Calculations on B at an interstitial site (B_i) in CMo2 (space group Pbcn, No. 60) (under 1 bar each of B2H6 and H2, if no compound forms) with r²SCAN+rVV10 on rescaled r²SCAN geometries (remark: not checked against measurements) yield a log10 of the boron solubility (atoms per host atom) at 100 °C of -2.7.